According to r²SCAN+D3(BJ), ordered VS₁.₅Te₀.₂₅Se₀.₂₅ (space group P1) has a computed band gap of 0.00 eV.

According to OFR2, BaS (space group P63/mmc) (+2.25% shear strain between [0001] and [11-20]) has a computed band gap of 1.97 eV. In the lab, unstrained BaS (Fm-3m) shows a band gap of 3.78 eV.

At the mBEEF level, Co₅Mo (space group Cmmm) shows a computed band gap of 0.00 eV.

At the r2SCAN level, Al₃Ni₂ (space group I4/mmm) shows a computed band gap of 0.00 eV.

According to PBEsol, W₄BC (space group P2/c) (+0.75% isotropic strain within the (100) plane) has a computed band gap of 0.00 eV.

At the DSH level, RbAsCl₄ (space group C2) shows a computed band gap of 5.82 eV.

According to HSE06, V₃TaCs₄N₈ (space group P4̄m2) has a computed band gap of 1.54 eV.

At the r2SCAN level, ScCd₂CuTe₄ (space group I4̄2m) shows a computed band gap of 1.34 eV.

According to PBEsol+D3, Al₃BAs₃Sb (space group Amm2) (-1% uniaxial strain parallel to [001]) has a computed band gap of 0.72 eV.

According to HSE06, PdPtRhCr (space group P4mm) has a computed band gap of 0.00 eV.

According to GW (G0W0@r²SCAN), ZnIn3AsTe4 (space group P1) (P1 order with 50% unlike pairs) has a computed band gap of 1.53 eV.

At the PBEsol level, MoCa₂SrN₄ (space group Pmn2₁) (under an applied pressure of 8 GPa) shows a computed band gap of 2.33 eV.